First-principles data

Nb2ZrK3O9 (P-3m1) by r2SCAN+SOC → density of states within about 0.4 eV of the Fermi energy 0.390 states/eV per atom